{"compound": "CH3-functionalized a-SiO2 with 4.1 Si-CH3 sites per nm²", "system": "C atom (in C3H6O2; bonded to 2 H and 2 C) of reacted EtCOOH (turned into C4H9O2 (with CH3 from the slab, on Si)), adsorbate coverage of 0.69 per nm²", "method": "r2SCAN ΔSCF on r2SCAN+rVV10 geometries", "remark": "not checked against measurements; one small patch, and a learned potential made the glass; other products may be lower", "core-level C 1s binding-energy shift (relative to C bonded to 2 H and 2 C in gaseous EtCOOH) [eV]": -1.47, "initial-state part of the C 1s shift (relative to C bonded to 2 H and 2 C in gaseous EtCOOH) [eV]": -0.58, "final-state (screening) part of the C 1s shift (relative to C bonded to 2 H and 2 C in gaseous EtCOOH) [eV]": -0.89}
{"compound": "pristine Ru(0001)", "system": "C atom (in CO; bonded to O, and to 3 Ru of the surface; one of 2 alike) of reacted Cr(CO)6 (split into C4CrO4 (on Ru) and 2 × CO (on Ru)), adsorbate coverage of 0.99 per nm²", "method": "PBEsol ΔSCF on r2SCAN+rVV10 geometries", "remark": "not checked against measurements; other products may be lower", "C 1s BE shift (adsorbate-free surface WF added, ref. C bound to O and Cr in Cr(CO)6 gas) [eV]": -3.21}
{"compound": "Mo(110), with half a layer of O in threefold hollows (2×1)", "system": "C atom (bonded to 2 H, C and Zn) of intact adsorbed ZnEt2, coverage 0.89 per nm²", "method": "r2SCAN ΔSCF on r2SCAN+rVV10 geometries", "remark": "not checked against measurements; at best metastable, as a reacted form is lower", "core-level C 1s binding-energy shift (relative to C bonded to 2 H, C and Zn in gaseous ZnEt2, after adding the adsorbate-free surface's work function) [eV]": -1.38, "initial-state part of the C 1s shift (relative to C bonded to 2 H, C and Zn in gaseous ZnEt2, after adding the adsorbate-free surface's work function) [eV]": 0.94, "final-state (screening) part of the C 1s shift (relative to C bonded to 2 H, C and Zn in gaseous ZnEt2, after adding the adsorbate-free surface's work function) [eV]": -2.32}
{"compound": "fluorinated (-111) surface of monoclinic HfO2 with 18.3 F atoms per nm²", "system": "C atom (bonded to H, O and 2 C) of intact adsorbed iPrOH, adsorbate coverage of 0.76 per nm²", "method": "HSE06 ΔSCF on r2SCAN+rVV10 geometries", "remark": "not checked against measurements; the surface is metastable, as it has a lower form; a bond of the surface opens", "core-level C 1s binding-energy shift (relative to C bonded to H, O and 2 C in gaseous iPrOH) [eV]": 0.67}
{"compound": "amorphous Al2O3 with 7.2 OH groups/nm²", "system": "C atom (bonded to 3 H and C) of intact adsorbed SiMe3(OEt), adsorbate coverage of 0.90 per nm²", "method": "HSE06 ΔSCF on r2SCAN+rVV10 geometries", "remark": "not checked against measurements; one small patch, and a learned potential made the glass; the surface is metastable, as it has a lower form", "core-level C 1s binding-energy shift (relative to C bonded to 3 H and C in gaseous SiMe3(OEt)) [eV]": 0.02}
{"compound": "H–Si(100)(2×1) with one Si–H bond per dimer atom", "system": "C atom (in C10H24MoN3; bonded to N and 3 C; one of 2 alike) of the adsorbed product of the step Si-H* + Mo(NtBu)2(NMe2)2 → Si-Mo(NtBu)2(NMe2)* + HNMe2, adsorbate coverage of 0.85 per nm²", "method": "r2SCAN ΔSCF on r2SCAN+rVV10 geometries", "remark": "not checked against measurements; the product may have lower forms", "core-level C 1s binding-energy shift (relative to C bonded to N and 3 C in gaseous Mo(NtBu)2(NMe2)2) [eV]": -0.27, "initial-state part of the C 1s shift (relative to C bonded to N and 3 C in gaseous Mo(NtBu)2(NMe2)2) [eV]": 0.81, "final-state (screening) part of the C 1s shift (relative to C bonded to N and 3 C in gaseous Mo(NtBu)2(NMe2)2) [eV]": -1.08}
{"compound": "β-Si3N4 (0001) with surface densities of 6.0 nm⁻² for NH2 and 6.0 nm⁻² for NH", "system": "C atom (in C4H12NSi; bonded to 3 H and C; one of 2 alike) of the adsorbed product of the step N-H* + SiH2(NEt2)2 → N-SiH2(NEt2)* + HNEt2, adsorbate coverage of 0.67 per nm²", "method": "PBEsol ΔSCF on r2SCAN+rVV10 geometries", "remark": "not checked against measurements; the product may have lower forms", "core-level C 1s binding-energy shift (relative to C bonded to 3 H and C in gaseous SiH2(NEt2)2) [eV]": -0.92}